Simulation summary

## (101) surface of α-cristobalite SiO2 with 4.9 Q³ silanols/nm², band of the C-C stretch of CH bonded to two C and Ir (mixed with the scissor of CH2 bonded to two C; bend of CH bonded to two C and Ir; one mode per cell) at the reacting site after the step O-H* + Ir(MeCp)(chd) → O-Ir(chd)* + MeCpH (chd = 1,3-cyclohexadiene), A_cell = 1.6 nm²
GGA-PBEsol results
remark: not checked against measurements; the product may have lower forms; rough, from few k-points
infrared intensity (per cell, summed over both in-plane directions): 17 km/mol